First-principles data

Calculations on orthorhombic ZnMgPI (Pna2₁, #33) with r2SCAN yield an electronic permittivity by r2SCAN of 4.77.

Calculations on hexagonal AgSrAs (P6₃/mmc, #194) with HSE06 yield a calculated least direct gap of 0.36 eV.

Calculations on tetragonal InAgGeSe₄ (I4̄, #82) with r2SCAN yield a static dielectric constant of 10.8.

With r2SCAN+rVV10, we obtain for tetragonal HgNa₂SiTe₄ (I4̄2m, #121) a formation energy of -0.52 eV/atom.

With r2SCAN+rVV10, from the optical spectrum, we obtain for HfTe3 (P21/m) a plasma energy of the free electrons of 3.61 eV.

Calculations on tetragonal ordered PdIn₀.₈Ga₀.₂ (P4/mmm, #123) with r2SCAN, for the best-conducting or the mean polarisation (remark: above a zero of ε1 at 3.79 eV that is too damped to count) yield an energy of the lowest plasmon for the best-conducting or the mean polarisation of 12.77 eV.

Calculations on tetragonal CoSrSi₃ (I4mm, #107) (compare: mixture) with PBEsol against the same mixture yield an energy in PBEsol above the mixture of its competing phases of 51 meV per atom.

Calculations on orthorhombic BiRbCl₂F₂ (Cmcm, #63) with r2SCAN+rVV10 yield a volume of 22.7 Å³/atom.